Computed values

| Compound | Symmetry | System | Functional | Result |
|---|---|---|---|---|
| Mo3Al5 | Pmmm | constrained to the Ti3Al5 lattice | PBEsol | mean distance to the closest neighbouring atom 2.716 Å; average distance from the Mo site to its 12 nearest neighbors 2.818 Å |
| TiMoCr2 | Fm-3m | - | PET-OMat-S (machine-learned potential) | longitudinal wave velocity of the polycrystalline aggregate 6.020 km/s; polycrystalline shear wave velocity 2.678 km/s; Debye temperature from elastic wave velocities 376.3 K |